Computed values

Cu2CdGeSe4 in Fmm2 was studied in HSE06 hybrid DFT, where its calculated bandgap energy equals 0.9 eV. Experiment gives Cu2CdGeSe4 (α, stannite type, I-42m) a band gap of 1.2 eV.
Within DFT-LDA, SiSb2Te4 in R3m (ordered R3m structure with 10% unlike-atom pairs) (remark: doubtful: it includes the strain energy of another functional's geometry) is found to have a formation energy from the elements of 0.0 eV atom⁻¹.
CsCuC2 in P4/mmm was studied in DFT (PBEsol), where its modulus of rigidity (Hill average) equals 13.15 GPa, its VRH-averaged elastic modulus E equals 34.39 GPa, its elastic stiffness c11 equals 24.96 GPa, its elastic stiffness c12 equals 14.81 GPa and its elastic stiffness c13 equals 0.20 GPa.
Within DFT (PBEsol), Mn3Ga in Fm-3m (remark: not the ground state) is found to have a near-Fermi-level density of states (DOS, window half-width ≈ 0.2 eV) of 1.387 states/eV per atom, an average Fermi velocity of 1.530 10⁵ m/s, a spin polarisation near the Fermi level of 29.55 % and a largest on-site spin moment of 1.172 μB. Measurements on Mn3Ga (D0_22, I4/mmm) find an ordered moment of 3.29 μB (for Mn, 2b site, total magnitude, tilted 21 deg from c-axis, neutron diffraction).